Crystal & Case & Functional & Remark & EIS relative to neutral DB + H2(g) [eV] & Apparent activation energy relative to the separated neutral dangling bond and gas-phase H2 [eV] & Final-state energy on the reaction path, measured from the unreacted neutral dangling bond and isolated H2 [eV] & Reaction energy ΔEr with non-interacting reactants and non-interacting products [eV] \\
\hline
Si• dangling bond, back-bonded to C, C and O, near the SiO2/3C-SiC(001) interface & 0.8 Å into the 3C-SiC from interface 2, total charge 0, reaction: Si• + H2 → Si-H + H & RPBE & one path at one site in one model; the same calculation in HSE06 missed its lab check & 0.15 & 1.72 & 1.60 & 1.49 \\